Computed values

* a single Mo adatom on two layers of pseudomorphic Ir on Ru(0001): r2SCAN+rVV10 (remark: not checked against measurements; the program warned about an electronic state; the added element's arrangement is assumed) hopping diffusion barrier in the easiest direction 0.630 eV
* a single Ge adatom on bare Si(100), with buckled dimers (p(2×2)): rev-vdW-DF2 (remark: the same calculation in r2SCAN+rVV10 missed its lab check on barriers; probably depends on the cell's size) hopping diffusion barrier in the easiest direction 0.489 eV, hopping diffusion barrier in the second easiest direction 0.845 eV
* Au/Al(111) (single adatom): GGA-PBEsol (remark: the same calculation in r2SCAN+rVV10 missed its lab check on barriers) hopping diffusion barrier in the easiest direction 0.101 eV, barrier for exchange with a surface atom 0.549 eV
* a single Cu adatom on Cu(111) with W in a quarter of its top layer: r2SCAN+rVV10 (remark: not checked against measurements; the added element's arrangement is assumed) hopping diffusion barrier in the easiest direction 0.148 eV, barrier for exchange with a surface atom 0.514 eV
* Ru/W(110) (single adatom): GGA-PBEsol (remark: the same calculation in r2SCAN+rVV10 missed its lab check on barriers) hopping diffusion barrier in the easiest direction 0.876 eV
* Bi/Mo(110) (single adatom): GGA-PBEsol (remark: the same calculation in r2SCAN+rVV10 missed its lab check on barriers) hopping diffusion barrier in the easiest direction 0.501 eV
* single Mo atom adsorbed on a two-monolayer pseudomorphic Mo film on Ta(110): RPBE (remark: not checked against measurements; the added element's arrangement is assumed) hopping diffusion barrier in the easiest direction 0.579 eV
* Ti/Pt(111) (single adatom): RPBE (remark: the same calculation in r2SCAN+rVV10 missed its lab check on barriers) hopping diffusion barrier in the easiest direction 0.229 eV
* Ru/Zn(0001) (single adatom): GGA-PBEsol (remark: the same calculation in r2SCAN+rVV10 missed its lab check on barriers; the adatom is partly embedded, or the surface buckles under it) hopping diffusion barrier in the easiest direction 0.803 eV
* Mn monomer on bare TiN(100): r2SCAN+rVV10 (remark: this method missed its lab check on barriers) hopping diffusion barrier in the easiest direction 0.265 eV
* individual Cu adatom on Rh(111) in the presence of 0.25 ML of coadsorbed C: r2SCAN+rVV10 (remark: not checked against measurements; the slab's magnetism may be an artefact; the added element's arrangement is assumed) hopping diffusion barrier in the easiest direction 0.391 eV
* Ru/Ir(100) (single adatom): r2SCAN+rVV10 (remark: this method missed its lab check on barriers) hopping diffusion barrier in the easiest direction 1.161 eV, barrier for exchange with a surface atom 0.951 eV